Sn$_{2}$NaAs$_{2}$ (space group C2/m, No. 12) by DFT-PBE => a-axis lattice constant 7.044 angstrom, unit-cell edge length b 4.072 angstrom, unit-cell edge length c 9.641 angstrom, density 5.083 g/cm3, mean nearest-neighbour distance 2.800 angstrom, average distance from Na to its 6 nearest neighbors 3.122 angstrom
InSc$_{5}$Y$_{2}$N$_{8}$ (space group C222, No. 21) by DFT-r2SCAN => a-axis lattice constant 6.569 angstrom, unit-cell edge length b 9.240 angstrom, unit-cell edge length c 6.572 angstrom
YNbO4 (space group P2/c), Ti substituting for Nb, 1 in 4 by DFT-PBEsol => a-axis lattice constant 5.059 angstrom, unit-cell edge length b 5.379 angstrom, unit-cell edge length c 5.283 angstrom, mean dopant-site bond length (CN = 4) 1.880 angstrom, relative variation of the volume per atom -0.776 %
WVS4 (space group P-6m2), tantalum-on-tungsten substitution, substituted fraction x = 1/4 by PBE+D3(BJ) => a-axis lattice constant 3.171 angstrom, unit-cell edge length c 11.81 angstrom, mean dopant-site bond length (CN = 6) 2.435 angstrom, relative variation of the volume per atom 1.173 %
WMoS4 (space group P-6m2), Cl substituting for S (next to 3 W), 1 in 16 by PBE+D3(BJ) => a-axis lattice constant 3.145 angstrom, unit-cell edge length c 12.11 angstrom, mean dopant-site bond length (CN = 3) 2.509 angstrom, relative variation of the volume per atom -0.368 %
MoHfSrO$_{6}$ (space group F$\bar{4}$3m, No. 216) by DFT-PBE => a-axis lattice constant 7.987 angstrom
TiAgSc$_{2}$N$_{4}$ (space group P$\bar{6}$m2, No. 187) by DFT-PBEsol => a-axis lattice constant 3.578 angstrom, unit-cell edge length c 9.201 angstrom
NiPdPtFe (space group Pmmm, No. 47), Ga$_{Fe}$, 12.5% Ga by DFT-PBEsol => a-axis lattice constant 3.607 angstrom, unit-cell edge length b 3.798 angstrom, unit-cell edge length c 3.820 angstrom, mean dopant-site bond length (CN = 12) 2.671 angstrom, relative variation of the volume per atom 0.295 %
NaTlF$_{2}$ (space group R$\bar{3}$m, No. 166), Pb$_{Na}$, 1 in 7 by DFT-PBEsol => a-axis lattice constant 3.448 angstrom, unit-cell edge length c 19.65 angstrom, mean dopant-site bond length (CN = 6) 2.441 angstrom
In$_{2}$PAs (space group P1, No. 1), S$_{P}$ (site 3 of 3), 1 in 6 by DFT-r2SCAN => a-axis lattice constant 4.286 angstrom, unit-cell edge length b 7.378 angstrom, unit-cell edge length c 11.25 angstrom, mean dopant-site bond length (CN = 4) 2.666 angstrom, relative variation of the volume per atom 1.496 %
ScBaGeSi (space group Amm2, No. 38) by DFT-PBE => a-axis lattice constant 3.868 angstrom, unit-cell edge length b 4.258 angstrom, unit-cell edge length c 13.18 angstrom, density 4.329 g/cm3, mean nearest-neighbour distance 2.796 angstrom, shortest interatomic contact 2.541 angstrom
Si (space group C2/m) by DFT-PBEsol => a-axis lattice constant 13.82 angstrom, unit-cell edge length b 3.846 angstrom, unit-cell edge length c 6.333 angstrom, density 2.232 g/cm3, mean nearest-neighbour distance 2.339 angstrom, lattice parameter β (conventional cell) 96.75 deg; vs experimental value: Si (Fd-3m): density = 2.34 g/cm³ (approximate)
Al$_{5}$Ni$_{3}$ (space group C2/m, No. 12), Fe$_{Ni}$ (site 2 of 2), 16.7% Fe by DFT-PBEsol => a-axis lattice constant 9.309 angstrom, unit-cell edge length b 5.427 angstrom, unit-cell edge length c 4.400 angstrom, mean dopant-site bond length (CN = 12) 2.638 angstrom, relative variation of the volume per atom 0.161 %
YScIn2N4 (space group Cm), Pb substituting for In (site 1 of 2), 12.5% Pb by DFT-r2SCAN => a-axis lattice constant 11.06 angstrom, unit-cell edge length b 3.345 angstrom, unit-cell edge length c 5.745 angstrom, mean dopant-site bond length (CN = 6) 2.469 angstrom, relative variation of the volume per atom 1.738 %
gray arsenic (space group R$\bar{3}$m, No. 166) by PBE+D3(BJ) => a-axis lattice constant 3.787 angstrom, unit-cell edge length c 10.14 angstrom, density 5.926 g/cm3, mean nearest-neighbour distance 2.538 angstrom, average distance from As to its 3 nearest neighbors 2.538 angstrom; vs experimental value: a = 3.76, c = 10.548 Å (α (metallic, rhombohedral), 299 K), density = 5.727 g/cm³ (α, 293 K)
NbZrHfS$_{6}$ (space group Cm, No. 8) by PBE+D3(BJ) => a-axis lattice constant 12.95 angstrom, unit-cell edge length b 3.501 angstrom, unit-cell edge length c 8.359 angstrom, lattice parameter β (conventional cell) 105.2 deg
Zn$_{2}$Cd$_{3}$S$_{3}$Se$_{2}$ (space group R3m, No. 160) by DFT-r2SCAN => a-axis lattice constant 4.080 angstrom, unit-cell edge length c 50.54 angstrom, density 4.938 g/cm3, mean nearest-neighbour distance 2.464 angstrom, shortest interatomic contact 2.323 angstrom
FeTiSr$_{2}$O$_{6}$ (space group P4/mmm, No. 123), In$_{Ti}$, 1 in 4 by DFT-PBEsol => a-axis lattice constant 3.878 angstrom, unit-cell edge length c 7.699 angstrom, mean dopant-site bond length (CN = 6) 2.089 angstrom, relative variation of the volume per atom 2.360 %
Y3Si2I (space group P-3m1), Sb substituting for Si, 1 in 8 by DFT-PBEsol => a-axis lattice constant 4.184 angstrom, unit-cell edge length c 10.57 angstrom, mean dopant-site bond length (CN = 6) 2.974 angstrom, relative variation of the volume per atom 1.946 %
PtBiTe (space group P213) by DFT-PBE => a-axis lattice constant 6.756 angstrom, density 11.45 g/cm3, mean nearest-neighbour distance 2.784 angstrom, shortest interatomic contact 2.765 angstrom; vs experimental value: PtBiTe (maslovite, Pa-3): density = 11.81 g/cm³
AlGa$_{3}$In$_{2}$N$_{6}$ (space group Cm, No. 8), Ge$_{In}$ (site 2 of 2), 1 in 6 by DFT-PBEsol => a-axis lattice constant 12.07 angstrom, unit-cell edge length b 3.264 angstrom, unit-cell edge length c 7.786 angstrom, mean dopant-site bond length (CN = 4) 1.907 angstrom, relative variation of the volume per atom -1.063 %
Sn3SSe5 (space group R3) by PBE+D3(BJ) => a-axis lattice constant 6.591 angstrom, unit-cell edge length c 17.92 angstrom, density 5.787 g/cm3, mean nearest-neighbour distance 2.667 angstrom, average spacing between adjacent layers 5.973 angstrom
AlIn$_{2}$SbAs$_{2}$ (space group P3m1, No. 156) by DFT-PBEsol => a-axis lattice constant 4.311 angstrom, unit-cell edge length c 10.59 angstrom
SiO2 (space group P1), N substituting for O (site 1 of 8), 1 in 16 by DFT-PBE => a-axis lattice constant 4.987 angstrom, unit-cell edge length b 7.155 angstrom, unit-cell edge length c 7.196 angstrom, mean dopant-site bond length (CN = 2) 1.734 angstrom, relative variation of the volume per atom 0.752 %
ZnHgCd$_{2}$Se$_{4}$ (space group P1, No. 1) by DFT-PBE => a-axis lattice constant 4.299 angstrom, unit-cell edge length b 7.462 angstrom, unit-cell edge length c 7.475 angstrom
Sc2GaN3 (space group Immm), S substituting for N (site 1 of 2), 1 in 15 by DFT-PBEsol => a-axis lattice constant 3.137 angstrom, unit-cell edge length b 4.543 angstrom, unit-cell edge length c 9.344 angstrom, mean dopant-site bond length (CN = 6) 2.433 angstrom, relative variation of the volume per atom 3.901 %
rutile-type ZrO2 (space group P42/mnm), Hf substituting for Zr, 1 in 8 by DFT-r2SCAN => a-axis lattice constant 4.864 angstrom, unit-cell edge length c 3.253 angstrom, mean dopant-site bond length (CN = 6) 2.092 angstrom, relative variation of the volume per atom -0.295 %
MoWSe$_{4}$, sheet by DFT-PBE => a-axis lattice constant 3.321 angstrom, unit-cell edge length b 5.753 angstrom, thickness d from the bottommost to the topmost atom 3.347 angstrom
Ni$_{2}$CaAs$_{2}$ (space group I4/mmm, No. 139), Si$_{As}$, 1 in 10 by DFT-PBE => a-axis lattice constant 4.093 angstrom, unit-cell edge length c 9.948 angstrom, mean dopant-site bond length (CN = 5) 2.315 angstrom, relative variation of the volume per atom -0.914 %
TaWN2 (space group P-6m2) by DFT-PBEsol => a-axis lattice constant 2.888 angstrom, unit-cell edge length c 5.739 angstrom, density 15.73 g/cm3, mean nearest-neighbour distance 2.193 angstrom, average distance from W to its 6 nearest neighbors 2.187 angstrom
A-type Y2O3 (space group P-3m1), under +1% of biaxial strain in the (0001) plane by DFT-PBE => a-axis lattice constant 3.705 angstrom, unit-cell edge length c 5.837 angstrom
Pt$_{4}$SiGe$_{3}$ (space group Pm, No. 6) by DFT-PBEsol => a-axis lattice constant 5.709 angstrom, unit-cell edge length b 3.670 angstrom, unit-cell edge length c 6.058 angstrom